First-principles data

Formula & Symmetry & System & Method & Remark & Result & experimental value \\
\hline
SrBi₂O₄ & C2/m, No. 12 & Rh(Bi) (site 2 of 2), 1/8 substitution & r2SCAN+D3(BJ) & - & cell parameter a 18.95 angstrom; b lattice parameter 4.272 angstrom; lattice parameter c 5.969 angstrom; mean dopant-site bond length (CN = 4) 1.970 angstrom; change in average atomic volume -3.874 % & - \\
trichromium dicarbide (Cr₃C₂) & R3̄c, No. 167 & (0001) slab, d_slab = 6.8 Å & HSE06 & doubtful: it includes the strain energy of another functional's geometry & surface energy γ 2.7 J m-2 & - \\
RbPtF₆ & R3̄m, No. 166 & - & BLYP & - & DOS near E_F (about ±0.4 eV) 0.924 states/eV per atom & - \\
(1 0 0)-oriented MnAuZn₂ surface & I4̄m2, No. 119 & d_slab = 4.0 Å & vdW-DF2 & - & total magnetic moment per atom 1.0 μB per atom & - \\
(0 0 1)-oriented V₇W₂Mo₂ surface & C2/m, No. 12 & d_slab = 11.4 Å & GGA-PBEsol & - & DOS near E_F (about ±0.2 eV) 0.956 states/eV per atom & - \\
chalcopyrite zinc silicon diarsenide & - & Mn(Zn), 1/10 substitution & r2SCAN+rVV10 & - & total spin moment m_s of the cell 5 Bohr magnetons; maximum site-projected spin moment 4.254 Bohr magnetons & - \\
(0 1 0)-oriented Cu₂HgGeS₃Te surface & Cm, No. 8 & d_slab = 11.9 Å & r²SCAN & - & conduction band minimum below the vacuum level 4.8 eV & - \\
Ni₄Au₂Ag₃ & C2/m, No. 12 & - & r²SCAN & - & avg. distance from Ag to its 12 NNs 2.735 angstrom & - \\
CsInBr3 & P-1 & - & GGA-PBEsol & - & Hill-averaged shear modulus G_H 3.88 GPa; polycrystalline Young's modulus (Hill) 10.16 GPa; Poisson's ratio ν_H in the Hill approximation 0.308; polycrystalline longitudinal sound velocity 1.899 km s⁻¹; transverse sound velocity v_t of the polycrystalline aggregate 1.000 km s⁻¹ & - \\
Ni₆ZnSn & P6̄m2, No. 187 & Zn(Ni)⁰ (site 2 of 2), cell size N_atoms = 24 & HISS & doubtful & spin polarization P close to the Fermi level -8.91 %; total spin moment m_s of the cell 10.03 Bohr magnetons & - \\
TiN₃Cl₃ & P1̄, No. 2 & S(Cl) (site 2 of 3), 1/12 substitution & r2SCAN+D3(BJ) & - & cell parameter a 5.781 angstrom; b lattice parameter 6.582 angstrom; lattice parameter c 7.645 angstrom; d_avg (doped site to nearest atom) 2.250 angstrom; change in average atomic volume 0.785 % & - \\
La₂Pd₄Al₃Si & P4̄m2, No. 115 & Pt(Pd) (site 2 of 3), 1/16 substitution & GGA-PBEsol & - & DOS near E_F (about ±0.4 eV) 0.641 states/eV per atom & - \\
(0 1 0)-oriented FeCoPt₂ surface & Cm, No. 8 & d_slab = 5.4 Å & r²SCAN & - & DOS near E_F (about ±0.2 eV) 0.744 states/eV per atom; spin polarization P close to the Fermi level -45.97 %; maximum site-projected spin moment 3.317 Bohr magnetons & - \\
Ga₆NP₃As₂ & Pm, No. 6 & - & r²SCAN & - & cell parameter a 6.583 angstrom; b lattice parameter 3.803 angstrom; lattice parameter c 9.280 angstrom & - \\
La₃P₂S & P3̄m1, No. 164 & V(La)⁰ (next to 3 P and 3 S), cell size N_atoms = 54 & HSE06 & doubtful & DOS near E_F (about ±0.4 eV) 0.189 states/eV per atom & - \\
RuAsP & P2/m, No. 10 & Ru(As)⁰, cell size N_atoms = 24 & r²SCAN & - & total spin moment m_s of the cell 1.056 Bohr magnetons; maximum site-projected spin moment 0.802 Bohr magnetons & - \\
AuCu₂Sn₃ & P6₃/mmc, No. 194 & V(Au)⁰, cell size N_atoms = 36 & GGA-PBEsol & - & mean outward displacement of first-shell atoms from the defect site -0.132 angstrom; max. displacement of host atoms 0.164 angstrom & - \\
Mg₂YPd₃ & P4/mmm, No. 123 & La(Y), 1/4 substitution & GGA-PBEsol & - & substitution energy E_sub 0.6 eV & - \\
(101̄0)-oriented Ca₃MnGa₃Ge₂ surface & P6̄2m, No. 189 & d_slab = 18.1 Å & r²SCAN & - & total magnetic moment per atom 0.4 μB per atom & - \\
(101̄0)-oriented Sc₄PdCu₂Ga surface & R3̄m, No. 166 & d_slab = 6.6 Å & GGA-PBEsol & - & DOS near E_F (about ±0.2 eV) 0.775 states/eV per atom & - \\
SrNiF₄ & - & (010)-oriented film, around 7 Å in thickness, indices relative to the ordered structure's axes & r²SCAN & not the ground state & ionisation energy 6.6 eV & - \\
Hf₄Ir₄Co₂Ni₂Al₃Ga & Fmm2, No. 42 & - & r²SCAN & - & total magnetic moment per atom 0.2 μB per atom & - \\
SiTe & Cmc21 & sheet, 3 layers & LDA & - & calculated band gap E_g 0.4 eV & bulk SiTe (amorphous): optical gap = 1.24 eV (mobility edge to mobility edge transition, pump-probe reflectivity) \\
TiRuAgAl & I-4m2 & - & r²SCAN & - & calculated band gap E_g 0.0 eV & - \\
Sr₆PdNi & P3̄1c, No. 163 & Pt(Pd), 1/4 substitution & r2SCAN+rVV10 & - & maximum site-projected spin moment 0.163 Bohr magnetons & - \\
Ir2Rh3NiPt & P-1 & - & HSE06 & - & E_form 0.0 eV atom⁻¹ & - \\
PtPdZn₄ & - & (100)-oriented film, around 8 Å in thickness, indices relative to the ordered structure's axes & LDA (VWN) & - & DOS near E_F (about ±0.2 eV) 0.315 states/eV per atom & - \\
Hf2TiGe2 & P4/mbm & (100) surface, 10.3 Å film & SG4 & doubtful: it includes the strain energy of another functional's geometry & surface energy γ 2.5 J m-2 & - \\
CsBrF6 & R-3m & (11-20) surface, 8.6 Å film & r²SCAN & - & conduction band minimum below the vacuum level 4.4 eV & - \\
CaZn₄Al₂ & I4/mmm, No. 139 & Cd(Al), 1/8 substitution & GGA-PBEsol & - & DOS near E_F (about ±0.4 eV) 0.365 states/eV per atom & - \\
Hf₄CN & Cmmm, No. 65 & - & r²SCAN & - & cell parameter a 7.563 angstrom; b lattice parameter 7.576 angstrom; lattice parameter c 3.292 angstrom & - \\
MgPb₃S₃Se & P1, No. 1 & V(Pb)⁰ (site 2 of 3), 32-atom supercell, elemental reference states & PET-MAD-S 1.6 (machine-learned potential) & - & ΔE_f 2.0 eV & - \\